Simulation summary

Within r2SCAN, PrUN2 (space group R-3m) is found to have a B0 of 159 GPa.